Formula & Space group & Theory & Re(ε) at 633 nm & ε″(633 nm) \\
\hline
Ti3Ru2Sn3 & P-62m & DFT-r2SCAN & 5.5 & 30 \\